Task: estimate the r²SCAN+rVV10 result for the reaction Si3H8(g) → Si2H5* + SiH3* (dissociative adsorption; the two halves go to facing atoms of two dimer rows) at whichever two nearby dimer atoms give the lowest path (bare Si and bare Si) on unpassivated, adsorbate-free Si(001) surface, 2×1 (2.36 nm² slab cell).
Answer: ZPE contribution to the adsorption energy of the precursor state before reaction 0.00 eV